P_C defect near the polar-face SiO₂/4H-SiC interface, interface 1 (SiO₂ on the silicon face, (0001), of 4H-SiC), 3.8 Å into the 4H-SiC
functional: HISS
remark: one site in one model; one charge is only metastable; the same calculation in HSE06 missed its lab check
0/-1 CTL referenced to the 4H-SiC VBM: 3.86 eV